Ru(0001) with one hcp-bound O atom per four top-layer Ru atoms (2×2 periodicity), Si atom (bonded to 2 F, and to O and Ru of the surface) of intact adsorbed SiF2, at a coverage of 0.99/nm² / PBEsol ΔSCF on r²SCAN+rVV10 geometries (remark: its lab check passed, but had no case like this; a bond of the surface opens) / Si 2p3/2 BE (vs. EF, one-point calibration to experiment): 100.87 eV
clean β-Si3N4(0001) surface, surface Si atom (bonded to 3 N, and to Cl of the adsorbate; 0.2 Å below the adsorbate-free surface's top heavy atom) beside reacted SiHCl3 (split into Cl2HSi (on N and Si) and Cl (on Si)), at a coverage of 0.67/nm² / PBEsol ΔSCF on r²SCAN+rVV10 geometries (remark: its lab check passed, but had no case like this; the surface is metastable, as it has a lower form; other products may be lower) / Si 2p3/2 binding energy (referenced to the vacuum level of the adsorbate-free surface, calibrated to one measured line): 107.80 eV / EB(Si 2p3/2) − EB(substrate Si 2p3/2): 1.07 eV
hydroxylated α-Al2O3(0001) termination with 15.3 μ-OH/nm², Si atom (in Cl4Si2; bonded to Cl and Si, and to 2 O of the surface) of the adsorbed product of the step O-H* + O-Si(SiCl3)Cl2* → (O)2Si(SiCl3)Cl* + HCl (earlier: Si2Cl6 binds at O-H and loses Cl as HCl; SiCl3 = trichlorosilyl), at a coverage of 0.73/nm² / r²SCAN ΔSCF on r²SCAN+rVV10 geometries (remark: its lab check passed, but had no case like this; the product may have lower forms) / Si 2p3/2 binding energy (referenced to the vacuum level of the adsorbate-free surface, calibrated to one measured line): 106.14 eV
bare, unpassivated (001) surface of the monoclinic polymorph of HfO2, Si atom (bonded to 3 H and Si, and to O and Hf of the surface) of intact adsorbed Si2H6, at a coverage of 0.95/nm² / HSE06 ΔSCF on r²SCAN+rVV10 geometries (remark: its lab check passed, but had no case like this; the surface is metastable, as it has a lower form; at best metastable, as a reacted form is lower; a bond of the surface opens) / Si 2p3/2 binding energy (referenced to the vacuum level of the adsorbate-free surface, calibrated to one measured line): 107.04 eV
Ge(100)-(2×1) with one OH and one H coadsorbed on each dimer in a non-alternating arrangement along the row, Si atom (in HISi; bonded to H and I, and to 2 O of the surface) of reacted SiH2I2 (split into H3IO2Si (with H2O2 from the slab, with no bond to the surface), H (on Ge) and I (on Ge)), at a coverage of 0.78/nm² / PBEsol ΔSCF on r²SCAN+rVV10 geometries (remark: its lab check passed, but had no case like this; other products may be lower) / Si 2p3/2 binding energy (referenced to the vacuum level of the adsorbate-free surface, calibrated to one measured line): 106.66 eV
clean C54-TiSi2(001), surface Si atom (bonded to Si and 4 Ti, and to Hf of the adsorbate; level with the adsorbate-free surface's top heavy atom; one of 2 alike) beside reacted HfCp(NMe2)3 (split into C6H18HfN3 (on Si and Ti) and C5H5 (on Ti)), at a coverage of 0.64/nm² / r²SCAN ΔSCF on r²SCAN+rVV10 geometries (remark: its lab check passed, but had no case like this; the thin slab distorts; the surface is metastable, as it has a lower form; other products may be lower) / Si 2p3/2 BE (vs. EF, one-point calibration to experiment): 98.72 eV / EB(Si 2p3/2) − EB(substrate Si 2p3/2): -0.26 eV / initial-state Si 2p3/2 chemical shift referenced to the substrate signal: -0.18 eV / final-state term of ΔEB(Si 2p3/2) relative to the substrate peak: -0.08 eV
α-quartz SiO2(0001) with 9.7 geminal silanols per nm², Si atom (in Cl5Si2; bonded to 2 Cl and Si, and to O of the surface) of the adsorbed product of the step O-H* + Si2Cl6 → O-Si(SiCl3)Cl2* + HCl (SiCl3 = trichlorosilyl), coverage 0.70 per nm² / r²SCAN ΔSCF on r²SCAN+rVV10 geometries (remark: its lab check passed, but had no case like this; the product may have lower forms) / Si 2p3/2 binding energy (referenced to the vacuum level of the adsorbate-free surface, calibrated to one measured line): 108.57 eV / EB(Si 2p3/2) − EB(substrate Si 2p3/2): -0.11 eV / initial-state Si 2p3/2 chemical shift referenced to the substrate signal: 0.52 eV / final-state term of ΔEB(Si 2p3/2) relative to the substrate peak: -0.63 eV
clean (10-10)-oriented AlN surface, Si atom (bonded to 3 H and N, and to N of the surface) of intact adsorbed SiH3(NMe2), at a coverage of 1.08/nm² / r²SCAN ΔSCF on r²SCAN+rVV10 geometries (remark: its lab check passed, but had no case like this; at best metastable, as a reacted form is lower) / Si 2p3/2 binding energy (referenced to the vacuum level of the adsorbate-free surface, calibrated to one measured line): 106.14 eV
Si0.5Ge0.5(100)-(2×1), with one H on each dimer atom, Si atom (in Cl5Si2; bonded to 3 Cl and Si) of the adsorbed product of the step Si-H* + Si2Cl6 → Si-Si(SiCl3)Cl2* + HCl (SiCl3 = trichlorosilyl), coverage 0.82 per nm² / PBEsol ΔSCF on r²SCAN+rVV10 geometries (remark: its lab check passed, but had no case like this; one random arrangement of the alloy; the product may have lower forms) / Si 2p3/2 binding energy (referenced to the vacuum level of the adsorbate-free surface, calibrated to one measured line): 107.24 eV / EB(Si 2p3/2) − EB(substrate Si 2p3/2): 3.16 eV
bare CoSi2(111) slab whose topmost trilayer is Si–Co–Si, Si atom (in I2Si; bonded to 2 I, and to Co and Si of the surface) of reacted SiI4 (split into I2Si (on Co and Si) and 2 × I (on Co and Si)), at a coverage of 0.91/nm² / RPBE ΔSCF on r²SCAN+rVV10 geometries (remark: its lab check passed, but had no case like this; other products may be lower) / Si 2p3/2 BE (vs. EF, one-point calibration to experiment): 100.13 eV / EB(Si 2p3/2) − EB(substrate Si 2p3/2): 0.64 eV
pristine (110) facet of rutile-type TiO2, Si atom (in Cl3Si; bonded to 3 Cl, and to O of the surface) of the adsorbed product of the step Si2Cl6 → SiCl3* + SiCl3* (SiCl3 = trichlorosilyl), at a coverage of 0.87/nm² / r²SCAN ΔSCF on r²SCAN+rVV10 geometries (remark: its lab check passed, but had no case like this; the product may have lower forms) / Si 2p3/2 binding energy (referenced to the vacuum level of the adsorbate-free surface, calibrated to one measured line): 108.81 eV
Si(100)-(2×1) with two F atoms per dimer, one at each end, surface Si atom (bonded to F and 2 Si, and to C of the adsorbate; 1.4 Å below the adsorbate-free surface's top heavy atom) beside reacted CO2 (inserted into a surface Si-Si bond), at a coverage of 0.85/nm² / HSE06 ΔSCF on r²SCAN+rVV10 geometries (remark: other products may be lower) / Si 2p3/2 binding energy (referenced to the vacuum level of the adsorbate-free surface, calibrated to one measured line): 107.16 eV / EB(Si 2p3/2) − EB(substrate Si 2p3/2): 1.44 eV